Computed values

* m-hafnium(IV) oxide, C incorporated on the O sublattice paired with Ti incorporated on the Hf sublattice, charge -1, spin 1/2, on the O site with 4 Hf at a mean 2.20 Å, about C1 symmetry, nucleus: Hf with 6 O at 2.03 to 2.26 Å and 1 C at 2.34 Å, 2.34 Å from the atom with the most spin: HSE (remark: this charge is never the stable one) net spin on the atom (in its Voronoi cell) 0.078 electrons, net s spin on the atom (in its PAW sphere) 0.003 electrons, net p spin on the atom (in its PAW sphere) 0.008 electrons, net d spin on the atom (in its PAW sphere) 0.058 electrons
* 4H-carborundum, Ta incorporated on the Si sublattice, 4H polytype, charge -1, spin 1, on the quasi-cubic site of Si, about C3v symmetry, nucleus: Si with 4 C at 1.84 to 1.92 Å, 2.89 Å from the atom with the most spin, mean of 3 alike: DD-PBE0 on HSE06 geometries net spin on the atom (in its Voronoi cell) 0.057 electrons
* diamond cubic elemental silicon [Fd3̄m], substitutional Au dopant paired with a vanadium interstitial defect, charge -1, spin 3/2, about C3v symmetry, nucleus: Si with 4 Si at 2.32 to 2.36 Å, 4.81 Å from the atom with the most spin, mean of 3 alike: DD-PBE0 on HSE06 geometries (remark: sensitive to the k-mesh) net spin on the atom (in its Voronoi cell) 0.022 electrons